CsCl-type TlLa (110) surface (space group Pm3̄m)
functional: DFT-PBE
work function Φ: 3.1 eV

vaesite (NiS₂), (100) slab, spin-paired calculation
functional: DFT-PBE
work function Φ: 5.0 eV

SrMo2N3 (space group C2/m), (001) surface
functional: r2SCAN+rVV10
work function Φ: 1.7 eV

Pd₃Sb₂Se₂ (0001) surface (space group P3̄m1)
functional: DFT-r2SCAN
work function Φ: 5.5 eV

CaPtAl4Si2 (space group R-3m), (10-14) surface
functional: DFT-r2SCAN
work function Φ: 4.1 eV

AlPt₅P (112) surface (space group P4/mmm)
functional: DFT-r2SCAN
work function Φ: 5.3 eV

BaAl2Ge2 (space group I4/mmm), (103) surface
functional: DFT-r2SCAN
work function Φ: 3.6 eV

Os₂TaLu (110) surface (space group Fm3̄m)
functional: DFT-r2SCAN
work function Φ: 4.3 eV

ZrVGe (space group I4/mmm), (001) surface
functional: r2SCAN+rVV10
work function Φ: 3.0 eV

GaLa₃ (110) surface (space group Pm3̄m)
functional: DFT-PBE
work function Φ: 2.6 eV

Pd₂BaSi (110) surface (space group Cmcm)
functional: DFT-r2SCAN
work function Φ: 2.4 eV

AuLa (001) surface (space group Pnma)
functional: DFT-PBE
work function Φ: 2.9 eV

RhY₂ (100) surface (space group I4/mcm)
functional: DFT-PBE
work function Φ: 2.5 eV

TiAsS (011) surface (space group Immm)
functional: DFT-PBE
work function Φ: 4.9 eV

LiPdIn2 (space group Fm-3m), (111) surface
functional: r2SCAN+rVV10
work function Φ: 3.6 eV

Ni₄Th₃Sr (001) surface (space group Pmmn)
functional: r2SCAN+rVV10
work function Φ: 2.7 eV